Crystal & Space group & System & Theory & Remark & Surface energy [J/m2] & observed \\
\hline
GeSiB5(010) surface & Cm, #8 & - & r2SCAN & - & 2.37 & - \\
Pt5La2B2(001) surface & P4/mmm, #123 & - & LDA & - & 0.76 & - \\
Tl2Co2O7 & Fd-3m & (211) surface & r2SCAN & - & 1.10 & - \\
ThCeBa2O6(010) surface & P2_1/c, #14 & - & r2SCAN & - & 0.94 & - \\
In4Se3 & Pnnm & (010) surface & r2SCAN+rVV10 & - & 0.38 & - \\
BiSeS & Cmc21 & (023) surface & r2SCAN+rVV10 & may be polar & 0.47 & - \\
Pt9Rh24Ta7(0001) surface & P-6m2, #187 & - & r2SCAN & - & 1.50 & - \\
4H-SiC & P63mc & (20-21) surface & r2SCAN & may be polar & 3.46 & SiC (phase not stated): mean surface energy 2.8 J/m² (ceramic) \\
PdMg7Ca24O32(11-2) surface & C2/m, #12 & - & r2SCAN & may be polar & 1.37 & - \\
Sm2Pr3Ge3(10-12) surface & P6_3/mcm, #193 & - & r2SCAN & - & 0.96 & - \\
MgZrRh2 & P63/mmc & (11-20) surface & r2SCAN & - & 1.62 & - \\
IrRuFeGe(331) surface & F-43m, #216 & - & r2SCAN & - & 1.92 & - \\
MgSc6HfAs8O32(100) surface & I-42m, #121 & - & r2SCAN & - & 0.98 & - \\
Au2InAlS4 & I-42m & (105) surface & r2SCAN+rVV10 & - & 0.26 & - \\
BaCuGe & C2/m & (130) surface & r2SCAN & - & 0.69 & - \\
BeSrF4(103) surface & I4_1/a, #88 & - & r2SCAN & - & 0.66 & - \\
Sn2YGe(041) surface & Cmcm, #63 & - & r2SCAN & - & 0.70 & - \\
Rh5La6(104) surface & Amm2, #38 & - & r2SCAN & - & 0.76 & - \\
HfZnAlGe & Pmmm & (111) surface & r2SCAN & - & 0.82 & - \\
ThCu2RaS4(001) surface & C2/m, #12 & - & r2SCAN & - & 0.40 & - \\
RuRh6Te8(02-21) surface & P-3m1, #164 & - & r2SCAN+rVV10 & - & 0.81 & - \\
ordered In0.5Al0.5P(320) surface & Pna2_1, #33 & - & r2SCAN+rVV10 & - & 0.92 & - \\
Ru3Nb5(211) surface & Im-3m, #229 & - & r2SCAN & - & 2.61 & - \\
MoCaSr2O6(011) surface & P2_1/c, #14 & - & r2SCAN+rVV10 & - & 1.29 & - \\